DFT results

Q: What does r2SCAN meta-GGA give for a thin film exposing the (100) face of ScAgGa (~9 Å thick ({11-20} of the parent hexagonal lattice), outermost Ag replaced by Pd)?
A: The work function is 4.33 eV.

Task: estimate the DFT-LDA result for YZrPSe(11-20) [R3m, no. 160] (d_slab = 5.7 Å).
Answer: work function 3.65 eV

Task: estimate the DFT (PBEsol) result for the (100) surface of ThAsS [P4/nmm] (4.0 Å film).
Answer: work function 4.52 eV

Q: What does DFT (PBEsol) give for AuAg4(10-11) [R-3m, no. 166] (d_slab = 7.4 Å)?
A: The work function is 4.46 eV.

Task: estimate the PBEsol+U result for the (001) surface of VO [P4/nmm] (13.4 Å film) (remark: doubtful).
Answer: work function 3.06 eV

Q: What does r2SCAN meta-GGA give for HfPtCuIn(110) [F-43m, no. 216] (d_slab = 9.1 Å)?
A: The work function is 4.31 eV.

Task: estimate the DFT-LDA result for Ga substituting for Zn in a sheet of ZnIn2Se4 (1 in 4) (remark: doubtful).
Answer: work function 5.49 eV

Task: estimate the DFT (PBEsol) result for Ti3MoNi2(110) [P4/mmm, no. 123] (d_slab = 6.6 Å).
Answer: work function 4.44 eV

Q: What does HSE06 hybrid DFT give for the (110) surface of NbV5W4 [P4/mmm] (8.6 Å film)?
A: The work function is 4.86 eV.

Q: What does HSE06 hybrid DFT give for a thin film exposing the (110) face of Ca2Pd3 (roughly 9 angstroms thick) (remark: doubtful: this k-mesh is coarse for a metal)?
A: The work function is 3.52 eV.

Q: What does r2SCAN meta-GGA give for the (010) surface of Ba3Pd2Ga2 [Immm] (9.8 Å film)?
A: The work function is 2.52 eV.

Task: estimate the optB88-vdW result for Sr2Rh(111) [Fm-3m, no. 225] (d_slab = 8.3 Å).
Answer: work function 1.27 eV

Task: estimate the r2SCAN meta-GGA result for the (100) surface of LaRhGeO [P4/nmm] (6.2 Å film).
Answer: work function 3.49 eV

Q: What does DFT (PBEsol) give for TaIr4Al5(101) [P4/mmm, no. 123] (d_slab = 8.7 Å)?
A: The work function is 4.32 eV.

Q: What does HSE06 hybrid DFT give for a thin film exposing the (110) face of ZrPd2In (around 9 angstroms thick, outermost indium swapped out for tin)?
A: The work function is 4.07 eV.

Q: What does DFT (PBEsol) give for KFeAs(100) [P4/nmm, no. 129] (d_slab = 5.8 Å)?
A: The work function is 2.04 eV.

Task: estimate the r2SCAN meta-GGA result for LaIr2Ge2(100) [P4/nmm, no. 129] (d_slab = 4.3 Å).
Answer: work function 4.03 eV

Task: estimate the DFT (PBEsol) result for Cr5Al(101) [P4/mmm, no. 123] (d_slab = 5.5 Å) (remark: doubtful).
Answer: work function 3.99 eV

Task: estimate the r2SCAN+SOC result for RhPt3(100) [I4/mmm, no. 139] (d_slab = 7.8 Å).
Answer: work function 5.51 eV

Q: What does HSE06 hybrid DFT give for the (11-20) surface of Nb4V2Mo3 [P-3m1] (4.5 Å film)?
A: The work function is 4.49 eV.

Q: What does DFT (PBEsol) give for RhNi4Al5(110) [P4/mmm, no. 123] (d_slab = 6.1 Å)?
A: The work function is 4.81 eV.

Task: estimate the HSE06 hybrid DFT result for the (001) surface of Nb6Mo5Cu [Immm] (6.7 Å film).
Answer: work function 4.91 eV

Task: estimate the r2SCAN+SOC result for YSc5S6(010) [C2/m, no. 12] (d_slab = 16.5 Å).
Answer: work function 2.95 eV

Q: What does DFT (PBEsol) give for the (101) surface of YHf2Rh3 [P4/mmm] (9.2 Å film)?
A: The work function is 3.75 eV.